First-principles data

LDA gives InIrMgZr (F$\bar{4}$3m) a formation enthalpy of -0.54 eV per atom. GGA-PBEsol predicts that IrNi$_{3}$Ru$_{4}$ (P2/m) has a formation enthalpy of 0.13 eV per atom.